Relaxed structures from a DFT study of a C vacancy near the interface of SiO2 on the polar faces of 4H-SiC (model 3)

They can include metastable forms and reference structures, such as a clean host or a free molecule. Learned potentials proposed many of the starting structures, and made any amorphous part.

A periodic cell (C90H8O62Si119, charge +2), relaxed in HSE06:
279
Lattice="11.0972 0 0 -0.4268 11.089 0 -0.2774 0.1456 26.3739" pbc="T T T"
C 4.113 4.489 0.61
C 3.272 7.48 0.595
C 8.03 0.787 0.677
C 5.025 1.524 0.707
C 10.126 3.01 0.736
C 7.128 3.762 0.68
C 5.504 9.646 0.689
C 0.038 0.051 0.771
C 1.955 2.177 0.775
C 1.15 5.215 0.751
C 9.29 5.965 0.796
C 6.306 6.707 0.769
C 0.332 8.167 0.807
C 8.509 8.973 0.831
C 2.411 10.408 0.853
Si 3.713 2.751 1.238
Si 9.764 1.263 1.272
Si 6.735 2.027 1.304
Si 0.72 3.495 1.34
Si 8.839 4.239 1.315
Si 5.84 4.976 1.297
Si 2.863 5.734 1.258
Si 8.022 7.198 1.347
Si 5.008 7.939 1.295
Si 4.19 10.884 1.28
Si -0.112 6.446 1.362
Si 2.029 8.652 1.364
Si 10.231 9.444 1.403
Si 7.171 10.183 1.362
Si 1.62 0.531 1.639
C 9.725 1.274 3.205
C 6.724 2.02 3.2
C 3.718 2.757 3.172
C 0.743 3.493 3.237
C 8.849 4.233 3.216
C 5.852 4.978 3.195
C 2.88 5.726 3.179
C 8.01 7.211 3.236
C 5.006 7.939 3.2
C 7.165 10.16 3.242
C 4.168 10.887 3.203
C -0.103 6.451 3.253
C 2.042 8.655 3.284
C 10.174 9.418 3.32
C 1.611 0.528 3.458
Si 6.303 0.3 3.841
Si 8.431 2.51 3.832
Si 5.435 3.255 3.814
Si 2.455 3.999 3.823
Si 7.568 5.468 3.832
Si 4.58 6.212 3.825
Si 6.719 8.43 3.841
Si 3.754 9.17 3.848
Si 3.356 1.05 3.878
Si 0.298 1.796 3.898
Si 10.555 4.728 3.855
Si 1.604 6.924 3.858
Si 9.715 7.676 3.869
Si 0.771 9.866 3.892
Si 8.868 10.658 3.862
C 6.302 0.296 5.736
C 8.434 2.511 5.732
C 5.44 3.255 5.715
C 2.456 4.004 5.729
C 7.575 5.474 5.729
C 4.581 6.218 5.724
C 6.715 8.431 5.737
C 3.728 9.19 5.745
C 3.333 1.04 5.768
C 0.309 1.781 5.78
C 10.566 4.736 5.75
C 1.592 6.954 5.752
C 9.725 7.69 5.762
C 8.879 10.656 5.755
Si 5.863 4.983 6.35
Si 9.698 1.296 6.397
Si 6.722 2.026 6.353
Si 3.749 2.797 6.377
Si 0.758 3.534 6.394
Si 8.856 4.242 6.36
Si 2.895 5.716 6.381
Si -0.103 6.45 6.402
Si 7.985 7.191 6.372
Si 5.016 7.926 6.376
Si 2.107 8.6 6.421
Si 10.016 9.377 6.444
Si 7.139 10.144 6.377
Si 4.184 10.899 6.396
Si 1.647 0.705 6.451
C 6.718 2.021 8.226
C 3.731 2.776 8.245
C 8.868 4.25 8.233
C 5.859 4.987 8.228
C 8.011 7.205 8.243
C 1.599 0.541 8.283
C 9.713 1.283 8.256
C 0.758 3.515 8.27
C 2.877 5.728 8.259
C -0.094 6.475 8.275
C 5.005 7.938 8.251
C 2.014 8.695 8.27
C 10.163 9.427 8.282
C 7.157 10.143 8.251
C 4.164 10.895 8.261
Si 7.153 3.755 8.837
Si 10.976 0.07 8.939
Si 8.002 0.787 8.868
Si 5.006 1.543 8.879
Si 2.044 2.306 8.929
Si 10.14 3.009 8.882
Si 4.153 4.495 8.895
Si 1.178 5.242 8.922
Si 9.293 5.976 8.887
Si 6.304 6.711 8.871
Si 3.311 7.434 8.922
Si 8.426 8.912 8.924
Si 5.444 9.659 8.891
Si 2.469 10.408 8.922
Si 0.324 8.185 8.954
C 8 0.772 10.727
C 4.99 1.539 10.748
C 10.145 2.995 10.747
C 7.158 3.758 10.69
C 6.314 6.719 10.736
C 10.98 0.068 10.829
C 2.041 2.29 10.818
C 4.139 4.494 10.774
C 1.172 5.246 10.806
C 9.316 5.987 10.758
C 3.29 7.441 10.816
C 8.458 8.909 10.82
C 5.441 9.653 10.761
C 2.452 10.41 10.798
C 0.334 8.214 10.853
Si 6.719 2.026 11.281
Si 8.875 4.25 11.309
Si 5.871 4.989 11.304
Si 1.603 0.563 11.44
Si 9.661 1.298 11.431
Si 0.732 3.521 11.414
Si 8.021 7.159 11.437
Si 5.02 7.922 11.389
Si 7.152 10.143 11.386
Si 4.171 10.897 11.393
Si 3.761 2.784 11.475
Si 2.867 5.707 11.48
Si -0.09 6.481 11.469
Si 2.047 8.703 11.496
Si 10.148 9.442 11.519
C 6.713 2.003 13.082
C 8.905 4.262 13.121
C 5.853 4.995 13.11
C 7.139 10.113 13.249
C 1.604 0.599 13.31
C 9.607 1.309 13.344
C 0.705 3.529 13.281
C 8.025 7.113 13.35
C 5.024 7.886 13.251
C 4.189 10.891 13.265
C 3.793 2.79 13.438
C 2.862 5.686 13.424
C -0.063 6.498 13.375
C 2.08 8.734 13.415
C 10.154 9.47 13.463
Si 6.325 0.339 13.768
Si 0.236 1.807 13.837
Si 6.737 8.356 13.835
Si 3.359 1.032 13.915
Si 8.278 2.664 13.851
Si 5.648 3.309 13.88
Si 10.508 4.77 13.888
Si 7.533 5.27 13.871
Si 4.631 6.144 13.862
Si 2.385 3.922 14.036
Si 1.65 7.009 14.036
Si 9.712 7.692 14.008
Si 3.857 9.169 13.959
Si 8.775 10.668 13.993
Si 0.807 10.005 14.065
C 7.159 3.738 15.088
O 6.461 0.563 15.375
O 0.085 1.883 15.442
O 3.419 0.847 15.53
O 10.191 4.84 15.507
O 4.857 5.931 15.463
H 9.691 7.668 15.488
O 6.704 8.248 15.452
O 4.237 9.148 15.578
O 8.458 10.677 15.617
O 2.045 3.642 15.655
O 1.781 7.221 15.661
O 1.013 10.26 15.699
H 7.161 3.734 16.173
Si 7.115 11.102 16.448
Si 1.008 2.661 16.512
Si 5.553 8.741 16.483
Si 2.395 0.179 16.593
Si 10.505 4.899 17.097
Si 4.708 6.04 17.064
Si 1.864 6.771 17.221
O 1.701 1.461 17.319
O 6.303 9.946 17.258
O 7.919 1.194 17.456
O 0.002 3.448 17.496
O 0.581 5.895 17.46
O 3.17 5.877 17.462
O 5.21 7.527 17.485
O 5.504 4.856 17.79
O 2.713 10.543 17.809
O 9.325 5.504 18.026
O 1.832 7.854 18.415
Si 7.611 1.661 18.951
O 7.042 3.169 18.986
Si 5.736 4.096 19.197
Si 9.624 6.284 19.446
O 10.519 7.65 19.423
Si 2.584 10.538 19.426
O 4.479 3.175 19.629
O 6.543 0.676 19.679
Si 0.917 8.224 19.715
O 9.005 1.593 19.773
O 1.164 9.832 19.834
O 3.835 9.622 19.915
O 8.178 6.708 20.001
O 3.072 0.944 20.06
O 6.009 5.212 20.329
O 10.401 5.186 20.366
O 5.867 7.862 20.509
Si 3.859 2.181 20.758
Si 6.778 6.558 20.776
Si 4.778 8.938 21.033
O 1.368 7.626 21.165
Si 6.29 0.596 21.288
Si 9.063 1.675 21.376
O 5.041 1.54 21.664
O 5.591 10.157 21.745
O 2.943 3.052 21.759
O 9.437 3.165 21.819
Si 10.359 4.482 21.815
O 10.131 0.646 22.012
O 7.617 1.221 21.977
O 2.806 5.705 22.104
O 3.815 8.145 22.054
Si 2.477 7.281 22.287
O 0.705 4.144 22.427
O 7.121 6.391 22.358
Si 2.302 4.255 22.61
O 9.641 5.517 22.807
O 8.777 9.624 23.291
Si 8.254 5.99 23.421
Si 9.512 11.057 23.448
O 2.032 7.594 23.862
O -0.119 11.039 24.135
O 2.695 4.191 24.207
O 8.677 7.261 24.314
Si 8.094 8.728 24.443
O 9.037 0.805 24.492
O 7.731 4.938 24.51
O 5.261 4.093 24.63
O 6.489 8.635 24.574
O 7.169 2.437 24.677
O 3.979 9.101 24.707
O 5.951 11.114 24.692
O 4.089 6.394 24.788
Si 3.179 7.722 25.038
Si 3.905 4.808 25.1
Si 7.596 0.993 25.188
Si 6.751 3.878 25.191
Si 5.397 9.677 25.2
Si 0.827 0.392 25.577
O 1.372 1.956 25.758
O 8.594 9.392 25.833
O 1.742 10.546 25.825
H 4.754 1.655 25.983
H 9.884 3.179 26.012
H 0.817 5.348 26.026
H 6.051 6.856 26.048
H 9.036 6.133 26.08
H 0.053 8.328 26.084

A periodic cell (C90H8O62Si119, charge +1, net moment 1 μB), relaxed in HSE06:
279
Lattice="11.0972 0 0 -0.4268 11.089 0 -0.2774 0.1456 26.3739" pbc="T T T"
C 4.126 4.468 0.61
C 3.296 7.455 0.574
C 8.043 0.774 0.682
C 5.036 1.509 0.711
C 10.139 2.995 0.743
C 7.14 3.747 0.682
C 5.521 9.632 0.688
C 0.051 0.034 0.782
C 1.965 2.154 0.798
C 1.162 5.196 0.754
C 9.304 5.95 0.797
C 6.329 6.691 0.768
C 0.346 8.153 0.804
C 8.533 8.962 0.844
C 2.425 10.389 0.851
Si 9.778 1.248 1.286
Si 6.745 2.013 1.313
Si 3.722 2.729 1.254
Si 8.852 4.226 1.323
Si 5.854 4.962 1.304
Si 2.878 5.715 1.256
Si 5.027 7.921 1.292
Si 2.054 8.625 1.347
Si 4.2 10.87 1.286
Si 0.732 3.477 1.356
Si -0.098 6.434 1.366
Si 8.042 7.187 1.359
Si 10.257 9.43 1.437
Si 7.188 10.169 1.371
Si 1.631 0.499 1.668
C 9.734 1.264 3.212
C 6.731 2.01 3.204
C 3.724 2.735 3.183
C 0.75 3.476 3.246
C 8.858 4.225 3.22
C 5.865 4.963 3.198
C 2.899 5.698 3.17
C 8.032 7.204 3.245
C 5.032 7.92 3.191
C 2.088 8.608 3.228
C 7.181 10.151 3.247
C 4.178 10.874 3.201
C -0.091 6.44 3.252
C 10.213 9.41 3.344
C 1.616 0.484 3.486
Si 6.309 0.289 3.846
Si 8.438 2.503 3.839
Si 5.438 3.241 3.822
Si 2.463 3.98 3.829
Si 7.58 5.464 3.838
Si 4.592 6.199 3.823
Si 1.625 6.899 3.843
Si 6.736 8.421 3.845
Si 3.776 9.148 3.832
Si 3.35 1.024 3.901
Si 0.307 1.775 3.918
Si 10.565 4.721 3.862
Si 9.74 7.68 3.888
Si 8.889 10.648 3.878
Si 0.848 9.782 3.976
C 6.284 0.3 5.74
C 8.417 2.527 5.737
C 5.424 3.25 5.721
C 2.453 3.996 5.732
C 7.579 5.49 5.734
C 4.584 6.215 5.72
C 1.606 6.928 5.734
C 6.721 8.435 5.738
C 3.746 9.178 5.725
C 3.283 1.014 5.788
C 0.281 1.821 5.792
C 10.559 4.757 5.755
C 9.752 7.743 5.779
C 8.848 10.681 5.765
Si 5.861 4.986 6.347
Si 2.052 8.643 6.299
Si 9.682 1.315 6.397
Si 6.708 2.028 6.353
Si 3.722 2.771 6.378
Si 0.746 3.544 6.394
Si 8.853 4.255 6.36
Si 2.893 5.713 6.371
Si -0.097 6.474 6.393
Si 8.008 7.218 6.373
Si 5.015 7.93 6.364
Si 7.131 10.155 6.376
Si 4.159 10.892 6.388
Si 1.54 0.638 6.468
Si 10.075 9.479 6.459
C 6.707 2.029 8.23
C 8.86 4.261 8.236
C 5.852 4.996 8.227
C 8.005 7.218 8.247
C 4.996 7.947 8.244
C 1.989 8.718 8.21
C 1.581 0.575 8.322
C 9.7 1.297 8.262
C 3.72 2.783 8.25
C 0.749 3.531 8.275
C 2.869 5.737 8.252
C -0.099 6.49 8.273
C 10.137 9.447 8.313
C 7.144 10.153 8.255
C 4.149 10.9 8.259
Si 7.144 3.764 8.834
Si 7.991 0.797 8.867
Si 4.991 1.548 8.873
Si 2.031 2.314 8.933
Si 10.132 3.021 8.881
Si 4.143 4.504 8.886
Si 1.169 5.256 8.915
Si 9.289 5.991 8.881
Si 6.295 6.722 8.862
Si 3.285 7.46 8.884
Si 0.315 8.209 8.935
Si 8.419 8.926 8.926
Si 5.431 9.668 8.883
Si 2.443 10.419 8.904
Si 10.966 0.085 8.955
C 7.989 0.783 10.731
C 4.978 1.549 10.749
C 7.148 3.768 10.69
C 6.303 6.73 10.732
C 10.965 0.084 10.846
C 2.032 2.308 10.828
C 10.135 3.007 10.751
C 4.131 4.506 10.771
C 1.162 5.258 10.805
C 9.306 5.999 10.758
C 3.275 7.458 10.797
C 0.325 8.228 10.848
C 8.443 8.919 10.827
C 5.429 9.664 10.759
C 2.438 10.419 10.793
Si 6.707 2.036 11.278
Si 8.866 4.262 11.306
Si 5.861 5 11.297
Si 1.593 0.576 11.437
Si 9.649 1.311 11.434
Si 0.724 3.535 11.413
Si 8.009 7.171 11.432
Si 5.005 7.933 11.375
Si 7.139 10.153 11.383
Si 4.157 10.905 11.384
Si 3.75 2.797 11.47
Si 2.857 5.722 11.465
Si -0.099 6.496 11.46
Si 2.035 8.715 11.485
Si 10.136 9.453 11.515
C 6.702 2.014 13.082
C 8.895 4.273 13.121
C 5.844 5.005 13.106
C 5.011 7.895 13.244
C 7.127 10.125 13.25
C 1.595 0.61 13.312
C 0.695 3.54 13.285
C 8.014 7.123 13.349
C 4.178 10.901 13.262
C 9.595 1.321 13.351
C 3.784 2.802 13.439
C 2.852 5.698 13.418
C -0.073 6.509 13.373
C 2.07 8.743 13.413
C 10.144 9.479 13.466
Si 6.313 0.35 13.764
Si 0.227 1.817 13.836
Si 8.267 2.676 13.85
Si 6.725 8.366 13.827
Si 3.35 1.043 13.911
Si 5.638 3.321 13.876
Si 10.499 4.782 13.884
Si 7.522 5.281 13.867
Si 4.62 6.154 13.853
Si 2.377 3.934 14.03
Si 1.641 7.019 14.028
Si 9.7 7.702 14.005
Si 3.845 9.178 13.951
Si 8.764 10.677 13.99
Si 0.797 10.014 14.06
C 7.148 3.75 15.088
O 6.446 0.571 15.375
O 0.083 1.889 15.444
O 6.691 8.256 15.447
O 3.413 0.857 15.529
O 10.188 4.85 15.509
O 4.847 5.939 15.459
H 9.68 7.673 15.485
O 4.223 9.154 15.575
O 8.446 10.682 15.618
O 2.041 3.653 15.656
O 1.774 7.224 15.659
O 1.006 10.267 15.699
H 7.151 3.745 16.172
Si 7.101 11.107 16.442
Si 1.008 2.669 16.509
Si 5.54 8.747 16.475
Si 2.389 0.186 16.588
Si 10.505 4.905 17.095
Si 4.703 6.045 17.058
Si 1.862 6.775 17.216
O 1.699 1.469 17.32
O 6.289 9.952 17.256
O 7.908 1.196 17.455
O 0.003 3.455 17.497
O 0.577 5.903 17.468
O 3.167 5.878 17.463
O 5.201 7.533 17.481
O 5.501 4.863 17.791
O 2.707 10.547 17.805
O 9.326 5.505 18.03
O 1.835 7.857 18.414
Si 7.609 1.661 18.951
O 7.045 3.172 18.988
Si 5.739 4.101 19.195
Si 9.631 6.284 19.448
O 10.525 7.651 19.429
Si 2.587 10.539 19.42
O 4.484 3.179 19.631
O 6.536 0.681 19.68
Si 0.925 8.222 19.718
O 9.003 1.58 19.771
O 1.171 9.831 19.839
O 3.841 9.623 19.906
O 8.185 6.712 20.001
O 3.078 0.944 20.056
O 6.016 5.217 20.327
O 10.404 5.186 20.371
O 5.877 7.867 20.495
Si 3.862 2.181 20.757
Si 6.784 6.563 20.774
Si 4.784 8.937 21.023
O 1.378 7.621 21.165
Si 6.29 0.597 21.289
Si 9.069 1.659 21.376
O 5.042 1.541 21.666
O 5.591 10.156 21.739
O 2.937 3.045 21.753
O 9.451 3.15 21.807
Si 10.36 4.474 21.817
O 10.134 0.629 22.011
O 7.62 1.218 21.974
O 3.826 8.133 22.037
O 2.813 5.693 22.09
Si 2.49 7.27 22.285
O 0.707 4.145 22.429
O 7.124 6.401 22.355
Si 2.305 4.25 22.613
O 9.627 5.496 22.809
O 8.812 9.607 23.299
Si 8.246 5.987 23.426
Si 9.531 11.047 23.458
O 2.057 7.575 23.858
O -0.101 11.052 24.139
O 2.701 4.181 24.203
O 8.69 7.251 24.312
O 9.043 0.788 24.489
O 7.704 4.942 24.506
Si 8.117 8.722 24.456
O 5.26 4.043 24.632
O 6.511 8.636 24.567
O 7.203 2.431 24.675
O 4.006 9.076 24.695
O 5.96 11.11 24.693
O 4.115 6.363 24.766
Si 3.211 7.694 25.036
Si 3.918 4.782 25.105
Si 7.609 0.983 25.198
Si 6.754 3.859 25.2
Si 5.414 9.668 25.205
Si 0.838 0.386 25.596
O 1.38 1.949 25.775
O 8.613 9.38 25.843
O 1.758 10.544 25.821
H 4.761 1.645 25.987
H 9.899 3.163 26.02
H 0.824 5.325 26.03
H 6.082 6.835 26.048
H 9.046 6.119 26.081
H 0.042 8.322 26.082

A periodic cell (C90H8O62Si119), relaxed in HSE06:
279
Lattice="11.0972 0 0 -0.4268 11.089 0 -0.2774 0.1456 26.3739" pbc="T T T"
C 4.139 4.453 0.611
C 3.315 7.436 0.559
C 8.052 0.766 0.688
C 5.045 1.499 0.714
C 7.151 3.737 0.686
C 5.534 9.621 0.69
C 0.06 0.025 0.79
C 1.972 2.14 0.815
C 10.148 2.985 0.751
C 1.171 5.184 0.758
C 9.315 5.942 0.8
C 6.348 6.679 0.771
C 0.357 8.145 0.805
C 2.436 10.376 0.848
C 8.553 8.956 0.86
Si 9.789 1.24 1.301
Si 6.752 2.003 1.322
Si 3.729 2.713 1.268
Si 8.864 4.219 1.332
Si 5.867 4.952 1.312
Si 2.89 5.7 1.257
Si 5.044 7.907 1.292
Si 2.073 8.607 1.336
Si 4.207 10.86 1.292
Si 0.741 3.466 1.371
Si -0.087 6.427 1.373
Si 8.061 7.181 1.375
Si 7.202 10.16 1.383
Si 10.28 9.424 1.471
Si 1.639 0.477 1.689
C 9.738 1.259 3.218
C 6.736 2.003 3.208
C 3.729 2.717 3.192
C 8.865 4.221 3.224
C 5.876 4.952 3.202
C 2.915 5.676 3.164
C 5.056 7.904 3.184
C 2.124 8.575 3.188
C 4.185 10.864 3.2
C 0.755 3.466 3.255
C -0.081 6.435 3.252
C 8.053 7.201 3.257
C 7.193 10.146 3.253
C 10.248 9.411 3.372
C 1.618 0.453 3.505
Si 8.441 2.5 3.847
Si 5.438 3.23 3.831
Si 2.468 3.965 3.836
Si 7.592 5.464 3.848
Si 4.602 6.189 3.824
Si 1.644 6.881 3.832
Si 3.797 9.13 3.821
Si 6.311 0.281 3.854
Si 3.341 1.002 3.922
Si 0.312 1.76 3.937
Si 10.572 4.72 3.871
Si 9.764 7.691 3.913
Si 6.753 8.416 3.852
Si 8.904 10.644 3.901
Si 0.923 9.717 4.05
C 6.26 0.305 5.744
C 8.394 2.548 5.742
C 5.404 3.244 5.727
C 2.447 3.986 5.735
C 7.582 5.509 5.74
C 4.588 6.21 5.718
C 1.623 6.904 5.719
C 6.73 8.439 5.742
C 3.774 9.16 5.71
C 3.224 0.976 5.806
C 0.251 1.851 5.801
C 10.552 4.779 5.761
C 9.787 7.805 5.799
C 8.806 10.709 5.777
Si 2.026 8.671 6.177
Si 5.859 4.986 6.345
Si 9.655 1.337 6.396
Si 6.691 2.03 6.354
Si 3.69 2.739 6.378
Si 0.733 3.551 6.393
Si 8.848 4.271 6.362
Si 2.892 5.705 6.361
Si -0.088 6.503 6.386
Si 8.038 7.251 6.374
Si 5.022 7.929 6.355
Si 7.119 10.167 6.377
Si 4.13 10.881 6.38
Si 1.398 0.543 6.476
Si 10.155 9.626 6.475
C 6.692 2.035 8.234
C 8.85 4.273 8.24
C 5.843 5.001 8.227
C 2.861 5.744 8.247
C 4.987 7.953 8.238
C 1.965 8.739 8.159
C 1.555 0.595 8.344
C 9.683 1.31 8.27
C 3.704 2.786 8.253
C 0.736 3.544 8.279
C -0.106 6.505 8.272
C 7.998 7.23 8.251
C 10.106 9.467 8.342
C 7.125 10.162 8.26
C 4.131 10.903 8.258
Si 7.134 3.771 8.831
Si 3.261 7.48 8.85
Si 7.977 0.804 8.867
Si 4.974 1.551 8.867
Si 2.012 2.317 8.93
Si 10.121 3.031 8.88
Si 4.131 4.51 8.877
Si 1.158 5.268 8.907
Si 9.282 6.005 8.876
Si 6.285 6.731 8.854
Si 0.301 8.234 8.914
Si 8.41 8.941 8.927
Si 5.414 9.676 8.876
Si 2.415 10.428 8.884
Si 10.948 0.096 8.973
C 7.974 0.791 10.735
C 4.964 1.556 10.748
C 7.137 3.776 10.691
C 6.291 6.738 10.729
C 2.019 2.32 10.832
C 10.122 3.017 10.755
C 4.119 4.514 10.767
C 1.15 5.268 10.802
C 9.295 6.009 10.758
C 3.259 7.47 10.78
C 0.313 8.24 10.842
C 8.425 8.927 10.835
C 5.414 9.672 10.757
C 2.422 10.427 10.786
C 10.947 0.098 10.865
Si 6.692 2.044 11.274
Si 8.854 4.273 11.302
Si 5.848 5.009 11.289
Si 1.58 0.586 11.432
Si 9.633 1.323 11.437
Si 0.712 3.545 11.409
Si 2.845 5.734 11.449
Si -0.11 6.508 11.45
Si 7.995 7.18 11.426
Si 4.989 7.941 11.361
Si 7.124 10.16 11.381
Si 4.14 10.912 11.375
Si 3.736 2.806 11.463
Si 2.02 8.725 11.473
Si 10.121 9.462 11.511
C 6.688 2.023 13.081
C 8.882 4.283 13.121
C 5.831 5.013 13.101
C 4.997 7.903 13.237
C 1.584 0.618 13.313
C 0.682 3.55 13.285
C 8 7.13 13.348
C 7.112 10.134 13.252
C 4.164 10.909 13.259
C 9.58 1.332 13.357
C 3.773 2.811 13.438
C 2.84 5.707 13.412
C -0.086 6.519 13.37
C 2.056 8.751 13.409
C 10.13 9.486 13.469
Si 6.298 0.359 13.76
Si 0.214 1.825 13.833
Si 8.253 2.686 13.848
Si 4.608 6.162 13.844
Si 6.711 8.374 13.82
Si 3.338 1.052 13.906
Si 5.624 3.33 13.871
Si 10.487 4.791 13.878
Si 7.508 5.291 13.862
Si 3.83 9.185 13.942
Si 2.366 3.943 14.023
Si 1.629 7.026 14.019
Si 9.687 7.71 14.001
Si 8.75 10.685 13.988
Si 0.784 10.022 14.055
C 7.133 3.761 15.085
O 6.43 0.58 15.375
O 0.077 1.894 15.445
O 6.676 8.263 15.443
O 3.405 0.867 15.527
O 10.183 4.858 15.509
O 4.834 5.947 15.454
H 9.666 7.675 15.483
O 4.207 9.159 15.571
O 8.432 10.687 15.62
O 2.034 3.663 15.655
O 1.765 7.224 15.656
O 0.997 10.272 15.7
H 7.136 3.756 16.169
Si 7.086 11.112 16.436
Si 1.004 2.676 16.504
Si 5.525 8.754 16.467
Si 2.381 0.193 16.581
Si 10.502 4.909 17.09
Si 4.695 6.05 17.051
Si 1.857 6.777 17.209
O 1.694 1.476 17.32
O 6.273 9.957 17.253
O 7.895 1.198 17.455
O 0.001 3.461 17.497
O 0.572 5.908 17.474
O 3.161 5.879 17.463
O 5.19 7.539 17.477
O 5.496 4.87 17.789
O 2.701 10.553 17.8
O 9.325 5.507 18.033
O 1.835 7.86 18.409
Si 7.604 1.664 18.951
O 7.045 3.178 18.989
Si 5.738 4.108 19.192
O 10.53 7.65 19.435
Si 2.591 10.538 19.414
Si 9.638 6.28 19.451
O 4.485 3.183 19.632
O 6.528 0.689 19.681
Si 0.932 8.219 19.718
O 8.999 1.573 19.77
O 1.177 9.829 19.842
O 3.846 9.622 19.896
O 8.194 6.707 20.009
O 3.085 0.942 20.052
O 6.016 5.224 20.323
O 10.414 5.181 20.368
O 5.893 7.876 20.488
Si 3.862 2.182 20.755
Si 6.79 6.566 20.777
Si 4.79 8.938 21.015
O 1.388 7.616 21.163
Si 6.288 0.602 21.291
Si 9.073 1.65 21.377
O 5.04 1.547 21.668
O 2.927 3.041 21.745
O 5.589 10.16 21.733
O 9.466 3.14 21.799
Si 10.364 4.471 21.816
O 10.131 0.615 22.011
O 7.619 1.221 21.972
O 3.836 8.124 22.021
O 2.821 5.685 22.079
Si 2.502 7.261 22.283
O 0.71 4.151 22.435
O 7.119 6.401 22.357
Si 2.31 4.247 22.616
O 9.616 5.49 22.796
O 8.836 9.594 23.309
Si 8.242 5.982 23.43
Si 9.543 11.041 23.467
O 2.077 7.564 23.853
O -0.09 11.065 24.143
O 2.712 4.171 24.198
O 8.699 7.242 24.311
O 9.044 0.778 24.487
O 7.7 4.932 24.5
Si 8.134 8.716 24.47
O 5.268 4.019 24.63
O 6.529 8.634 24.565
O 7.219 2.422 24.676
O 4.133 6.342 24.749
O 4.027 9.058 24.686
O 5.967 11.104 24.694
Si 3.235 7.676 25.036
Si 3.931 4.766 25.111
Si 7.615 0.974 25.21
Si 6.761 3.846 25.208
Si 5.427 9.66 25.212
Si 0.845 0.384 25.611
O 1.383 1.947 25.788
O 1.768 10.546 25.817
O 8.63 9.368 25.855
H 4.767 1.639 25.99
H 9.91 3.153 26.028
H 0.829 5.31 26.035
H 9.054 6.112 26.085
H 6.111 6.819 26.051
H 0.031 8.323 26.085
